DD-PBE0 on HSE06 geometries run on diamond cubic silicon, Se_{Si}-Fᵢ pair, charge 0, spin 1/2, about Cs symmetry, nucleus: Si with 3 Si at 2.34 Å and 1 Se at 2.41 Å, 4.15 Å from the atom with the most spin (remark: probably depends on the cell's size; sensitive to the k-mesh; the isotropic part lacks core polarization) finished: ²⁹Si isotropic hf coupling (A_xx + A_yy + A_zz)/3 = -3.38 MHz, anisotropic ²⁹Si hyperfine constant b (A∥ = a + 2b) = -6.11 MHz
transition-state theory on r²SCAN+rVV10 run on otherwise clean Si₀.₅Ge₀.₅(001)-(2×1) strained to the Si lattice constant (−2.0%), reaction Al(CH3)2* → AlCH3* + CH3* (decomposition of an adsorbed fragment; the group's CH3 moves to a surface Si atom that is three or more bonds from its site, and its Al atom bonds to a surface Si atom that is two bonds from its site) at the two atoms of one dimer (Si-Al(CH3)2 and Si-CH3), 2.36 nm² supercell (remark: this method missed its lab check on barriers; a state with two lone dangling bonds may have a lower, spin-polarized form; one random arrangement of the alloy; the surface rearranged as it relaxed) finished: log₁₀ of the first-order rate constant for crossing the barrier from the start of the path, in s⁻¹, at 400 °C = 9.1, log₁₀ of the first-order rate constant for crossing the barrier from the start of the path, in s⁻¹, at 600 °C = 9.8, log₁₀ of the first-order rate constant for crossing the barrier from the start of the path, in s⁻¹, at 800 °C = 10.3, log₁₀ of the first-order rate constant for crossing the barrier from the start of the path, in s⁻¹, at 1000 °C = 10.6
transition-state theory on HSE06-D3(BJ)//r²SCAN+rVV10 with a CCSD(T) cluster correction run on (101)-oriented alpha-cristobalite SiO₂ with a silanol number of 4.9 OH/nm2 (all single silanols), reaction Ge-O-H* + InMe3 → Ge-O-InMe2* + CH4 (next cycle's ligand exchange; following O-H* + GeCl4 → O-GeCl3* + HCl and then O-GeCl3* + H2O → O-GeCl2(OH)* + HCl and then O-GeCl2(OH)* + H2O → O-GeCl(OH)2* + HCl and then O-GeCl(OH)2* + H2O → O-Ge(OH)3* + HCl; the grafted Ge is bonded to one O of the surface), cell area 1.63 nm² (remark: r2SCAN+rVV10 missed its lab check on barriers) finished: lg(r/s⁻¹) per vacant site for reaction from the gas phase at 100 °C and 1 Torr = 2.3, lg(r/s⁻¹) per vacant site for reaction from the gas phase at 200 °C and 1 Torr = 1.9, lg(r/s⁻¹) per vacant site for reaction from the gas phase at 300 °C and 1 Torr = 1.7, lg(r/s⁻¹) per vacant site for reaction from the gas phase at 400 °C and 1 Torr = 1.5, log10(k/s⁻¹) from the adsorbed state at 100 °C = 2.7, log10(k/s⁻¹) from the adsorbed state at 200 °C = 4.8
RPBE run on Si diffusion along the Σ19 (116)[1-10] symmetric tilt grain boundary in bcc Mo (remark: the same calculation in r2SCAN missed its lab check) finished: Q along [11̄0] (formation + migration) = 1.39 eV
ωB97M-V/SMD//B3LYP-D4 run on Zn(OH)(H₂O)₂-SH ZnS cluster at the second transition state of aqueous Br₂ oxidation of its Zn-S bond, 3 further explicit waters, etchant at 1 mol/L, multistep oxidation; at this point: Br-Br breaks and 2 H transfers finished: WBI(Zn–S_leaving) = 0.25, IAO partial charge of the central Zn = 1.51 e, intrinsic atomic orbital (IAO) charge of the departing sulfur = -0.39 e
DFT-r2SCAN run on a-In-Ga-O (cation ratio In:Ga = 2:1), In atom (bonded to 6 O at 2.10 to 2.34 Å), defect-free, melt-quenched sample 6 (remark: such values missed their lab check, which had only other elements; a learned potential made the glass) finished: quadrupole coupling constant C_Q of ¹¹⁵In = 105 MHz, η_Q = 0.68
r²SCAN ΔSCF run on orthorhombic-phase Hf₀.₅Zr₀.₅O₂ with TiN(111) top and bottom electrodes and 5.6 O atoms added per nm², added F atom (bonded to 5 Ti at 2.06 to 2.52 Å; 1.6 Å into the electrode from the electrode's outer plane that the polarization points towards) at interstitial F (1.6 Å into the electrode from the electrode's outer plane that the polarization points towards) in a stack (remark: atoms' shifts narrowly missed their lab check; one small model of the interface; the oxide has a head-to-head domain wall; includes a wider rearrangement of the stack; atoms move off their sites; the defect has rebonded away from its first site) finished: F 1s BE (vs. E_F, calibrated to one measured line) = 686.22 eV
binary-encounter-Bethe (BEB) theory on G0W0 levels//ωB97X-D3(BJ) run on gaseous Cu(NEtMe), name: (ethylmethylamido)copper (remark: not checked against measurements) finished: total electron ionization cross section at 8 eV = 0.188 Å², total electron ionization cross section at 10 eV = 0.652 Å², total electron ionization cross section at 12 eV = 1.34 Å², total electron ionization cross section at 15 eV = 3.02 Å², total electron ionization cross section at 20 eV = 6.33 Å², total electron ionization cross section at 30 eV = 11.0 Å²
RPBE-D3//r²SCAN+rVV10 run on Sn(NMe2)4 adsorbed on fluorinated bixbyite Y2O3(111), with 3.1 bridging F per nm², coverage 0.52 per nm², intact (remark: not checked against measurements) finished: adsorption energy, defined as E(adsorbate/surface) − E(surface) − E(free adsorbate) = -1.85 eV
transition-state theory on RPBE with r²SCAN+rVV10's prefactor run on a single Mg adatom at a close-packed step of Cu(100) (remark: the same calculation in r2SCAN+rVV10 missed its lab check on barriers) finished: hopping rate per path for step descent at 25 °C = 180000 s⁻¹, hopping rate per path for step descent at 100 °C = 5.8e+06 s⁻¹, hopping rate per path for step descent at 250 °C = 3e+08 s⁻¹, hopping rate per path for step descent at 400 °C = 2.7e+09 s⁻¹
HSE06 on r²SCAN geometries run on Ga₂O₃ in the amorphous state, Ga atom (neighbours O at 1.83, 1.84, 1.85 and 1.92 Å; nearest metal Ga at 2.82 Å; 7.32 Å from the defect) at an O vacancy holding one H (charge 0; as H on metal; the missing O was bonded to 3 Ga; nearest metals Ga at 1.8 Å, Ga at 2.3 Å, Ga at 2.8 Å, Ga at 3.1 Å and Ga at 3.6 Å) (remark: not checked against measurements; a learned potential made the glass; this method's Ga and In couplings were 30 to 70% too small in two measured radicals; the isotropic part lacks core polarization; this form is never the stable one in HSE06) finished: isotropic ⁶⁹Ga hyperfine interaction A_iso = 58.0 MHz, ⁶⁹Ga hyperfine tensor eigenvalue closest to zero = 56.6 MHz, gallium-69 principal hyperfine parameter A of intermediate magnitude = 56.8 MHz, largest-magnitude principal component of the gallium-69 hyperfine interaction = 60.5 MHz
r²SCAN on HSE06 geometries run on zinc-blende gallium(III) arsenide, As_{Ga}-Ga_{As} pair, charge +1, spin 1/2, about Cs symmetry, nucleus: Ga with 3 As at 2.43 to 2.48 Å and 1 Ga at 2.49 Å, 2.49 Å from the atom with the most spin, mean of 2 alike (remark: probably depends on the cell's size; sensitive to the k-mesh) finished: integrated spin magnetization in the atom's Voronoi volume = 0.109 electrons